Calculated properties

| Compound | Symmetry | Theory | Compression modulus [GPa] |
|---|---|---|---|
| TiRu6Rh | Fm-3m | PET-OMat-S (machine-learned potential) | 256 |